Task: estimate the SevenNet-l3i5 (machine-learned potential) result for Co1 Ge2 Pd1 (P21) (-1% (001) biaxial strain).
Answer: energy relative to the unstrained cell 0.533 meV/atom and mean in-plane stress, positive in tension -0.633 GPa

Q: What does LDA+U give for O9 Pb3 Sn1 Ti2 (Pm) (remark: doubtful)?
A: The electron effective mass is 0.45 electron masses.

Task: estimate the DFT (PBE) result for In1 N2 Sc1 (R-3m).
Answer: volume 12.4 Å³ per atom

Q: What does optB88-vdW give for scheelite-type silver pertechnetate (ε_[001] = +3%, uniaxial) (remark: doubtful)?
A: The hole mass (harmonic mean over directions) is 2.221 m_e.

Task: estimate the r2SCAN meta-GGA result for HfTa2C2Si (P-3m1) (at 5 GPa).
Answer: volume 13.2 Å³ per atom

Q: What does r2SCAN meta-GGA give for Bi1 Sb1 Te3 (Immm)?
A: The lattice constant a is 4.460 Å, the lattice constant b is 6.388 Å, the lattice constant c is 23.11 Å, the density is 7.199 g/cm³ and the mean distance to the nearest neighbour is 3.108 Å.

Task: estimate the DFT (PBE) result for cobalt fluoride (P42/mnm).
Answer: calculated smallest direct gap 0.658 eV

Q: What does DFT-LDA give for Se1 Te1 Zn2 (P3m1) (+0.75% (11-20) biaxial strain)?
A: The volume is 24.8 Å³ per atom.